DFT results

We ran PBE+D3(BJ) on trigonal W2Nb2S5Se3 (#156) and found that its elastic constant C44 is 11.77 GPa.